Computed values

compound	symmetry	case	theory	remark	result	experimental value
BeSiAs2	Pmc21	-	HSE06 with spin-orbit coupling	-	ΔEg (smallest vertical gap minus band gap, HSE06 with SOC) 0.31 eV; HSE06 band gap reduction due to spin-orbit coupling 0.10 eV	-
YRh3	P63/mmc	-	DFT-r2SCAN	-	shear modulus G 69 GPa; Young's modulus of elasticity 185 GPa	-
K27Li5Si32	R3	without spin polarization	r2SCAN+rVV10	-	E_f -0.16 eV per atom	-
LaAl3C3(0001) slab	P63/mmc	-	DFT-r2SCAN	-	workfunction 1.86 eV	-
Hf2Zr2C3	C2/m	-	DFT-r2SCAN	-	volume per atom 14.6 Å³/atom	-
Rb2Ag2TeS	Pmma	-	HSE06+D3	-	calculated direct band gap 1.70 eV; calculated band gap including spin-orbit coupling 1.56 eV; D_calc 5.56 g cm⁻³; ΔE vs. competing phases 25 meV/atom	-
TiTaN2	P63/mmc	-	DFT-r2SCAN	-	shear modulus G 190 GPa; Young's modulus of elasticity 474 GPa	-
Ba24Co7O36(NO4)	P-4m2	-	r2SCAN+U	-	D_calc 5.90 g cm⁻³; ΔE vs. competing phases 4 meV/atom	-
Mg2ZnAs2	P3m1	-	DFT-HSE06	-	calculated electronic band gap 1.14 eV	-
TiB2O5	Pbcn	-	DFT-HSE06	-	calculated electronic band gap 4.98 eV	-
Zr7Se2S12	P-3	-	r2SCAN+rVV10	-	volume per atom 22.8 Å³/atom	-
B3 strontium sulphide	-	-	r2SCANh	-	calculated direct band gap 4.38 eV; D_calc 2.69 g cm⁻³	SrS (NaCl type, Fm-3m): smallest direct gap = 4.83 eV (single crystal, 2 K, direct gap at X point), density = 3.7 g/cm³
NaBiTeS	P4/nmm	neutral Te vacancy, Te-rich	r2SCAN+rVV10	-	defect formation energy 1.66 eV	-
Na3Ga3As4O12	I-43d	-	DFT-r2SCAN	-	E_f -1.75 eV per atom	-
Rb2CaHgF6	P21/m	-	DFT-r2SCAN	-	D_calc 4.87 g cm⁻³; ΔE vs. competing phases 2 meV/atom; atomisation energy per atom 3.88 eV per atom	-
Cu2ReCl6	Pnn2	(100) surface, slab: large	the study of adsorption in HSE06 (starting from r2SCAN+rVV10's structures)	-	CO adsorption energy (HSE06) -0.54 eV	-
Ca3Ir2	R-3	(0001) surface	DFT-r2SCAN	-	E_surf 0.57 J m⁻²	-
Li4Zn2InSbS8	P222	-	r2SCAN+rVV10	-	volume per atom 21.1 Å³/atom	-
AlGeTe	P-3m1	-	DFT-HSE06	-	calculated direct band gap 1.18 eV; calculated band gap including spin-orbit coupling 1.11 eV	-
CsPr3Ru6Ir2Si6Sb2	P-4m2	-	DFT-r2SCAN	-	average surface energy of the equilibrium crystal shape 0.68 J m⁻²; dominant facet family's share of the equilibrium crystal shape (ECS) area 72 %; flatness of the minimum-surface-energy crystal shape 5.26; elongation of the equilibrium crystal habit 1; equilibrium morphology sphericity 0.61; energy of formation of a 5 nm nanocrystal -0.652 eV per atom	-
CuCdGeO4	P4122	-	DFT-HSE06	-	calculated direct band gap 2.73 eV; D_calc 6.46 g cm⁻³; ΔE vs. competing phases 50 meV/atom	-
Gd3Sb5O12	I-43m	-	DFT-r2SCAN	the magnetic order is undecided	total magnetic moment per atom 0.35 μ_B/atom	-
Pb5Ir3O14	R-3m	-	DFT-r2SCAN	-	bulk modulus 135 GPa	-
Ba2MgHgP2F2(100) slab	P-4m2	-	r2SCAN+rVV10	-	E_surf 0.90 J m⁻²	-